{"formula": "wurtzite AlN with Ca on 8.33% of the cation sites and Si on 8.33% of the cation sites", "case": "stress-free, one quasi-random Al40Ca4Si4N48 cell, uniform polarization reversal through the layered hexagonal structure", "xc": "r²SCAN+rVV10", "mean anion displacement relative to the cations [angstrom]": 1.195, "effective anion charge averaged over the switching path [e]": -2.98}
{"formula": "rearrangement of Ti(NH3)F3* into Ti(NH2)(HF)F2* on the N/Ti termination of TiN(100)", "xc": "RPBE//rev-vdW-DF2", "remark": "this method puts whole depositions too far uphill", "surface reaction energy ΔE, each adsorbate in its own cell [eV]": 1.44}
{"formula": "a Si dangling bond (backed by three Si) near the interface of La-doped HfO2/SiO2 on Si(001)", "case": "0.7 Å into the Si from interface 4, the lower (001) face of Si against SiO2", "xc": "TASK", "remark": "one site in one model; the same calculation in HSE06 failed its lab check", "0/-1 trap level above the silicon valence band edge [eV]": 0.94}
{"formula": "amorphous SiO2 with 2.1 OSiMe3 and 2.1 OH per nm²", "case": "C atom (in C2H4O2; bonded to 2 O and C, and to C of the surface) of reacted acetic acid (turned into C3H7O2 (with CH3 from the slab, on Si)), coverage = 0.69/nm2", "xc": "HSE06 ΔSCF on r²SCAN+rVV10 geometries", "remark": "not checked against measurements; one small patch, and a learned potential made the glass; the surface is metastable, as it has a lower form; other products may be lower", "C 1s core-level shift (CLS) from the line of C with bonds to 2 O and to C in gas-phase AcOH [eV]": -2.65}
{"formula": "amorphous InGaZnO4 (cooled at 270 K/ps)", "case": "O atom (of a hydroxyl; neighbours Ga at 1.85 Å (which has 4 O), In at 2.21 Å (5 O); H at 0.967 Å; 0.97 Å from the defect) at interstitial H (charge +1; as a hydroxyl; nearest metals Ga at 2.5 Å, In at 2.7 Å, Zn at 3.0 Å, In at 3.2 Å and Ga at 3.6 Å), 1 eV broadening, energy scale calibrated to ZnO's measured peak", "xc": "LAK with a full core hole on r²SCAN geometries", "remark": "such values missed their lab check; a learned potential made the glass", "oxygen K-edge XAS onset (0.25 Mb cross-section threshold) [eV]": 533.69, "O K-edge absorption centroid position in the 528–548 eV window [eV]": 539.25, "location of the 1st of 2 maxima in the O K-edge absorption cross-section [eV]": 536.4, "O K-edge XAS peak position (peak 2 of 2) [eV]": 538.2}
{"formula": "gaseous H2O", "xc": "ωB97X-D3(BJ)", "μ [D]": 2.05}
{"formula": "germanium–iodine neutral-atom pair in isolation", "case": "putative electronic ground state", "xc": "scalar-relativistic r²SCAN", "highest occupied molecular orbital (HOMO) energy at r = 1.3 Å [eV]": -2.77, "highest occupied molecular orbital (HOMO) energy at r = 1.4 Å [eV]": -2.87, "highest occupied molecular orbital (HOMO) energy at r = 1.5 Å [eV]": -2.97, "highest occupied molecular orbital (HOMO) energy at r = 1.6 Å [eV]": -3.08, "highest occupied molecular orbital (HOMO) energy at r = 1.8 Å [eV]": -3.33, "highest occupied molecular orbital (HOMO) energy at r = 2 Å [eV]": -3.63}
{"formula": "adsorbed Ti3 cluster on fully H-capped 4H-SiC(0001) (one Si–H bond per top-layer Si)", "case": "lowest energy found, reactions with the surface allowed", "xc": "rev-vdW-DF2", "remark": "the same calculation in r2SCAN+rVV10 missed its lab check; it reacts with the surface, and a lower structure may well be missing", "energy gain per atom on clustering of isolated adatoms (positive if clustering is favorable) [eV]": 2.36, "E/atom above the bulk metal [eV]": 1.20, "energy released per atom on forming the adsorbed cluster from free gas-phase atoms (positive if exothermic) [eV]": 4.19}
{"formula": "a Ge dangling bond (backed by three Ge) near the interface of GeO2 on Ge(111)", "case": "1.0 Å into the Ge from interface 1", "xc": "hybrid DFT (HSE06)", "remark": "one site in one model; this method failed its lab check on Si and SiC", "0/-1 trap level above the germanium valence band edge [eV]": 0.13, "trap depth below the Ge conduction band, 0/-1 transition [eV]": 0.54, "(0/-1) charge transition level above the VBM of amorphous GeO2 [eV]": 3.42, "trap level (0/-1) below EC of a-GeO2 [eV]": 1.77}
{"formula": "wurtzite AlN with 12.5% B on the cation sublattice", "case": "zero external stress, random alloy modelled by one Al42B6N48 SQS, no domain walls", "xc": "r²SCAN+rVV10", "remark": "not checked against measurements", "piezoelectric modulus e33 [C/m²]": 1.28, "piezoelectric modulus e31 [C/m²]": -0.49, "piezoelectric modulus e15 [C/m²]": -0.17, "substrate-clamped piezoelectric coefficient (e31,f) [C/m²]": -0.85}
{"formula": "an isolated pair of neutral Sn and Ba atoms", "case": "lowest electronic state found, head-on collision, by centre-of-mass energy", "xc": "scalar-relativistic ωB97M-V", "remark": "not checked against measurements", "classical turning point at 1000 eV [angstrom]": 0.743, "classical turning point at 3000 eV [angstrom]": 0.534}
{"formula": "rutile SnO2", "sg": "P42/mnm", "case": "Sc on Sn's site, charge -1", "xc": "DFT (r2SCAN)", "minimum principal value of the onsite force-constant tensor Φii of the scandium atom [eV/Å²]": 12.2, "middle eigenvalue of the on-site force-constant matrix of Sc [eV/Å²]": 15.8, "largest eigenvalue of the on-site force-constant matrix of Sc [eV/Å²]": 20.7}